Simulation summary

crystal  symmetry  functional  result
Zr2FeGe  #11  r²SCAN  C46 -6.0 GPa
Y4S3  #12  r²SCAN  C46 -10.2 GPa
YBiO4  #13  r²SCAN  C11 281 GPa; C12 80.8 GPa; C13 105 GPa; C22 211 GPa; C23 88.6 GPa; C33 251 GPa
TiVO4  #8  r2SCAN+U  C44 61.3 GPa; C55 76.4 GPa; C66 37.8 GPa; C15 -18.1 GPa; C25 1.6 GPa; C35 -9.3 GPa
cupric metaphosphate  #15  r²SCAN  C46 25.1 GPa
KNp(SO4)2  #2  r²SCAN  C11 80.6 GPa; C12 30.6 GPa; C13 48.3 GPa; C22 103 GPa; C23 33.0 GPa; C33 82.3 GPa
FeRh5  #65  r²SCAN  C11 378 GPa; C12 191 GPa; C13 200 GPa; C22 374 GPa; C23 191 GPa; C33 379 GPa
C14H7NaO8  #2  r2SCAN+rVV10  C24 11.8 GPa; C25 -8.0 GPa; C26 -9.1 GPa; C34 21.0 GPa; C35 -18.3 GPa; C36 -9.4 GPa
CaP3O9  #20  r²SCAN  C11 110 GPa; C12 49.0 GPa; C13 21.8 GPa; C22 102 GPa; C23 12.5 GPa; C33 95.9 GPa
MgHfPd2Sb2  #122  r²SCAN  C11 158 GPa; C12 87.3 GPa; C13 84.4 GPa; C33 157 GPa; C44 59.3 GPa; C66 55.0 GPa
GeSi2As4  #121  r²SCAN  C11 96.4 GPa; C12 46.4 GPa; C13 34.7 GPa; C33 96.7 GPa; C44 44.6 GPa; C66 56.2 GPa
Gd2GeO5  P21/c  r²SCAN  C11 198 GPa; C12 107 GPa; C13 53.6 GPa; C22 244 GPa; C23 90.2 GPa; C33 184 GPa
Pr2MoB2O9  #2  r²SCAN  C45 -2.4 GPa; C46 -11.3 GPa; C56 7.7 GPa
CaY5S6  #12  r²SCAN  C11 158 GPa; C12 50.2 GPa; C13 70.0 GPa; C22 158 GPa; C23 72.8 GPa; C33 135 GPa
NaAuSn  #62  r²SCAN  C44 30.2 GPa; C55 15.9 GPa; C66 15.1 GPa
Zr2SbP  P63/mmc  r²SCAN  C11 185 GPa; C12 75.1 GPa; C13 90.4 GPa; C33 207 GPa; C44 112 GPa
SnIr2S5  #10  r2SCAN+rVV10  C46 -2.8 GPa
CaLaRh2N2  P-4m2  r²SCAN  C11 340 GPa; C12 81.1 GPa; C13 62.0 GPa; C33 137 GPa; C44 34.2 GPa; C66 26.1 GPa
Rh2ZnIn2  #127  r²SCAN  C11 181 GPa; C12 131 GPa; C13 112 GPa; C33 197 GPa; C44 64.1 GPa; C66 62.8 GPa
La3Ni2Si4  C2/m  r²SCAN  C44 48.6 GPa; C55 55.7 GPa; C66 52.7 GPa; C15 -8.0 GPa; C25 -6.6 GPa; C35 -11.1 GPa
Ca8MgAu2  #12  r²SCAN  C11 46.6 GPa; C12 16.0 GPa; C13 18.9 GPa; C22 48.3 GPa; C23 14.6 GPa; C33 44.6 GPa
Cd(H2PO4)2·2H2O  #14  r2SCAN+rVV10  C11 59.1 GPa; C12 37.2 GPa; C13 34.8 GPa; C22 93.7 GPa; C23 49.2 GPa; C33 78.1 GPa
Ca8In2SiN4  Ibam  r²SCAN  C44 23.7 GPa; C55 19.9 GPa; C66 30.6 GPa
PbTiO3  C2/m  r2SCAN+rVV10  C11 177 GPa; C12 83.7 GPa; C13 57.0 GPa; C22 226 GPa; C23 73.1 GPa; C33 81.1 GPa
YNb2O6  #12  r²SCAN  C46 8.7 GPa
C12H19NO3  #1  r2SCAN+rVV10  C44 6.4 GPa; C55 2.3 GPa; C66 4.1 GPa; C14 1.1 GPa; C15 0.1 GPa; C16 0.3 GPa
BaSr2As4  #43  r2SCAN+rVV10  C44 21.7 GPa; C55 20.3 GPa; C66 27.8 GPa
Ag3Cu3P2S8  #1  r²SCAN  C24 -0.3 GPa; C25 0.2 GPa; C26 0.9 GPa; C34 1.6 GPa; C35 1.2 GPa; C36 0.0 GPa
Ti2Pd3Au  #99  r²SCAN  C11 213 GPa; C12 179 GPa; C13 139 GPa; C33 269 GPa; C44 73.5 GPa; C66 111 GPa
Ir2Zn5  C2/c  r²SCAN  C44 52.3 GPa; C55 55.5 GPa; C66 50.0 GPa; C15 17.2 GPa; C25 -19.3 GPa; C35 11.7 GPa
HfTi2Mn  Immm  r²SCAN  C11 277 GPa; C12 85.8 GPa; C13 73.0 GPa; C22 238 GPa; C23 87.7 GPa; C33 256 GPa
Sr2AuIn7  #99  r²SCAN  C11 64.8 GPa; C12 38.9 GPa; C13 34.6 GPa; C33 90.8 GPa; C44 16.3 GPa; C66 21.3 GPa